{"compound": "free-standing (001) slab of monoclinic (P21/c) Hf0.5Zr0.5O2 with 6 cation layers", "system": "Hf and Zr in alternate planes, 2×1 cell, bare, doped with 1 Zn for Hf and 1 O vacancy per 53 Å² cell, dopants in the middle layers", "method": "one-shot HSE06 on r2SCAN+rVV10 orbitals and geometries", "remark": "not checked against measurements", "Zn solution energy with wurtzite ZnO as source and monoclinic HfO2 as sink [eV per Zn]": 1.570}